DFT results

DFT (LDA) run on InGa3AsN3 in Pm, no. 6 (remark: doubtful: it includes the strain energy of another functional's geometry) finished: E_mix (ref. InGa3As4 and InGa3N4, both Pm) = 156.9 meV per atom